Simulation summary

With PW6B95-D3(BJ)//ωB97X-D3(BJ), we obtain for the homogeneous gas-phase protolytic reaction between SiHCl3 and CH3SH producing SiHCl2SCH3 and HCl a reaction enthalpy at 298 K of 27.9 kJ/mol. Calculations on the vapor-phase conversion of PtF6 and SiCl3 into PtF5 and SiCl3F by an abstraction mechanism with PBE0-D3(BJ)//ωB97X-D3(BJ) (remark: the same calculation in ωB97M-V missed its lab check on transition metals' reaction enthalpies; strong spin-orbit coupling is left out) yield a reaction enthalpy at 298 K of -418.7 kJ/mol. With ωB97M-V//ωB97X-D3(BJ), we obtain for the gas-phase protolysis Nb(OH)2F3 + H2O → Nb(OH)3F2 + HF (remark: this method missed its lab check on transition metals' reaction enthalpies) a reaction enthalpy at 298 K of 36.2 kJ/mol, a Gibbs energy of reaction at 100 °C and 1 bar of 39.4 kJ/mol, a Gibbs energy of reaction at 200 °C and 1 bar of 40.3 kJ/mol, a Gibbs energy of reaction at 300 °C and 1 bar of 41.1 kJ/mol and a Gibbs energy of reaction at 400 °C and 1 bar of 41.9 kJ/mol. Calculations on vapor-phase SiHCl insertion into a bond of TiI4 producing Ti(SiHClI)I3 with r²SCAN-D4//ωB97X-D3(BJ) (remark: the same calculation in ωB97M-V missed its lab check on transition metals' reaction enthalpies) yield a reaction enthalpy at 298 K of -124.1 kJ/mol. Calculations on the homogeneous gas-phase protolytic reaction between W(NH2)Cl4 and NH3 producing W(NH2)2Cl3 and HCl with PW6B95-D3(BJ)//ωB97X-D3(BJ) (remark: the same calculation in ωB97M-V missed its lab check on transition metals' reaction enthalpies; strong spin-orbit coupling is left out) yield a reaction enthalpy at 298 K of 18.8 kJ/mol. With PBE0-D3(BJ)//ωB97X-D3(BJ), we obtain for the vapor-phase ligand-exchange reaction of Ti(N(CH3)2)4 with SiH2I2 to Ti(N(CH3)2)3I + SiH2IN(CH3)2 (remark: not checked against measurements) a reaction enthalpy at 298 K of -96.7 kJ/mol. With PW6B95-D3(BJ)//ωB97X-D3(BJ), we obtain for the homogeneous gas-phase protolytic reaction between MoCl4 and CH3SH producing Mo(CH3S)Cl3 and HCl (remark: the same calculation in ωB97M-V missed its lab check on transition metals' reaction enthalpies) a reaction enthalpy at 298 K of 10.0 kJ/mol. With PW6B95-D3(BJ)//ωB97X-D3(BJ), we obtain for the vapor-phase conversion of Pt(CH3)2(CO)2 and NH2 into Pt(CH2)(CH3)(CO)2 and NH3 by an abstraction mechanism (remark: the same calculation in ωB97M-V missed its lab check on transition metals' reaction enthalpies) a reaction enthalpy at 298 K of -39.7 kJ/mol. With PBE0-D3(BJ)//ωB97X-D3(BJ), we obtain for the gas-phase abstraction WOF4 + SiH3 → WOF3 + SiH3F (remark: the same calculation in ωB97M-V missed its lab check on transition metals' reaction enthalpies; strong spin-orbit coupling is left out) a reaction enthalpy at 298 K of -78.1 kJ/mol. With PBE0-D3(BJ)//ωB97X-D3(BJ), we obtain for the gas-phase Rh(C2H4)2(acac) + HF oxidative addition yielding RhH(C2H4)2(acac)F (acac: acetylacetonate) (remark: the same calculation in ωB97M-V missed its lab check on transition metals' reaction enthalpies) a reaction enthalpy at 298 K of 70.3 kJ/mol. With CCSD(T)//ωB97X-D3(BJ), we obtain for the gas-phase silylation SiH2I2 + SiH2Cl2 → SiH2ISiHCl2 + HI (remark: not checked against measurements) a reaction enthalpy at 298 K of 75.9 kJ/mol. With r²SCAN-D4//ωB97X-D3(BJ), we obtain for the gas-phase ligand exchange In(CH3)3 + SiF4 → In(CH3)2F + SiF3CH3 (remark: not checked against measurements) a reaction enthalpy at 298 K of 4.5 kJ/mol.